| crystal | space group | functional | remark | ΔH$_{mix}$ relative to V$_2$B$_3$ (Cmcm) and V$_2$Al$_3$ (Cmcm) [meV per atom] |
|---|---|---|---|---|
| orthorhombic V$_2$Al$_2$B | Amm2, orthorhombic | DFT (PBEsol) | doubtful: the cell and its end members may not have kept one structure | 266.5 |